1. wurtzite AlN alloyed with Mg and Ta at 16.7% and 8.33% of the cation sites, respectively, zero external stress, single Al36Mg8Ta4N48 SQS cell, concerted ferroelectric switching via layered hexagonal geometry: DFT (PBEsol) (remark: not checked against measurements) ferroelectric switching barrier 107.9 meV per formula unit, energy of the switched state referenced to the as-built state, dopants staying on the same sites 6.4 meV per formula unit, half the switched polarization along c 126.1 μC cm⁻²
2. bare W(110), reaction [C2H3O2]* + Mo(PhEt)2 → [C2H3O2]Mo(PhEt)* + PhEt (Mo(PhEt)2 = bis(ethylbenzene)molybdenum) at a full inhibitor layer of acetic acid (bound by AcOH → C2H3O2* + ½ H2; 7.4 per nm²), less one molecule per cell,, 1.48 nm² cell: r2SCAN+rVV10 (remark: not checked against measurements) ΔE_r for non-interacting reactants going to non-interacting products 2.20 eV
3. C2H4 adsorbed at the bare (0001) face of α-Al2O3, intact molecule, surface coverage 0.73 nm^-2: RPBE-D3//r2SCAN+rVV10 E_ad (negative values indicate attraction to the surface) -0.76 eV
4. Si, B–As defect pair (B_{Si}–As_{Si}), charge 0, atom: B with 3 Si at 2.09 Å and 1 As at 2.19 Å, part of the defect: r2SCAN ΔSCF (remark: such values missed their lab check, which had only other elements; one k-point can split like atoms by about 0.3 eV) B 1s BE shift referenced to the boron-on-silicon defect with charge -1 0.96 eV, B 1s initial-state CLS vs. B_Si (q = -1) 0.98 eV, final-state component of the B 1s CLS (vs. B_Si with q = -1) -0.02 eV